Computed values

We ran HSE on arsenopyrite-type iridium pernitride (uniaxial strain ε = -2.4% along [010]) and found that its lowest zone-center optical phonon frequency (negative if imaginary) is 186.5 cm⁻¹.
We ran rVV10 on epsilon-indium monoselenide (uniaxial strain ε = +0.5% along [112̄0]) and found that its lowest zone-center optical phonon frequency (negative if imaginary) is 18.95 cm⁻¹.
When InZnPtBa (R3m) (ε = +1.5% along [0001], all other strain components zero) is calculated with r²SCAN, the lowest zone-center optical phonon frequency (negative if imaginary) is 57.62 cm⁻¹.
We ran r²SCAN on PbFeMn₂ (P4/mmm) (remark: doubtful) and found that its lowest zone-center optical phonon frequency (negative if imaginary) is 93.98 cm⁻¹.
We ran PET-OMat-S (machine-learned potential) on Mg5CdZn4Sn2 (I4/mmm) (+1.6% biaxial strain in the (001) plane) and found that its lowest zone-center optical phonon frequency (negative if imaginary) is 28.75 cm⁻¹.
We ran SOGGA on cuprite copper(I) oxide and found that its lowest zone-center optical phonon frequency (negative if imaginary) is 67.02 cm⁻¹.
We ran MACE-MPA-0 (machine-learned potential) on AlGaO₃ (P2₁/m) (using the ScAlO₃ cell parameters) and found that its lowest zone-center optical phonon frequency (negative if imaginary) is 98.41 cm⁻¹.
We ran r²SCAN on LuTlS2 (R-3m) and found that its lowest zone-center optical phonon frequency (negative if imaginary) is 46.22 cm⁻¹.
We ran rev-vdW-DF2 on GeGaAsTe (P3m1) and found that its lowest zone-center optical phonon frequency (negative if imaginary) is 50.21 cm⁻¹.
When V₂ZrC₂ (R3̄m) is calculated with GGA-PBEsol, the lowest zone-center optical phonon frequency (negative if imaginary) is 146.8 cm⁻¹.
When Ag2HgSiSe4 (Pmn21) is calculated with MACE-MPA-0 (machine-learned potential), the lowest zone-center optical phonon frequency (negative if imaginary) is 20.84 cm⁻¹.
We ran PET-OMAD-S (machine-learned potential) on C15b Laves phase SnCu₄Mg (+2% isotropic strain within the (001) plane) and found that its lowest zone-center optical phonon frequency (negative if imaginary) is 61.32 cm⁻¹.